| formula | space group | system | functional | result |
|---|---|---|---|---|
| Pd3Se2 | R32 | (10-11) surface, sites: 1 | RPA, on RPBE's structures | RPA adsorption energy of O 2.06 eV |
| HfRh4In3 | I4/mmm | (110) surface, sites: 1 | RPA, on RPBE's structures | RPA adsorption energy of O -0.77 eV |
| L12 Pt₃V | - | (111) surface plane, sites: 1 | RPA, on RPBE's structures | RPA adsorption energy of O -0.48 eV |
| YPtCu | Imm2 | (011) surface, sites: 1 | RPA, on RPBE's structures | RPA adsorption energy of O -1.57 eV; adsorption energy of OH in the random phase approximation -1.50 eV; RPA adsorption energy of O relative to that of OH -0.07 eV |
| Be₂CaP₂ | P-3m1, no. 164 | (10-11) surface plane, sites: 1 | RPA, on RPBE's structures | RPA adsorption energy of O -0.13 eV; RPA adsorption energy of S -0.67 eV; ΔΔE_ads(O − S) at the RPA level 0.54 eV |
| Rh₃La₂Ge | R-3m, no. 166 | (11-23) surface plane, sites: 1 | RPA, on RPBE's structures | RPA adsorption energy of O -2.20 eV |